## rhombohedral CoNi2Sn4 (No. 166)
r²SCAN results
volume per atom: 18.4 Å³/atom

## La3Co3Cu (Cmcm)
r²SCAN results
volume per atom: 20.9 Å³/atom